Q: What does r2SCAN+U+rVV10 give for Co7Si6O12Cl14 (P-3)?
A: The volume per atom is 17.9 Å^3/atom.